First-principles data

| formula | system | method | remark | energy relative to the polar orthorhombic Pca2_1 phase [meV per formula unit] |
|---|---|---|---|---|
| Co-doped, O-deficient tetragonal HfO<sub>2</sub> (P42/nmc) with Co on 9.38% of cation sites and compensating vacancies on 4.69% of O sites | zero external stress, random alloy modelled by one Hf<sub>29</sub>Co<sub>3</sub>O<sub>61</sub> SQS | r2SCAN | the same calculation in r2SCAN+rVV10 missed its lab check; the tetragonal cell is distorted, and is tetragonal only on average | -22.9 |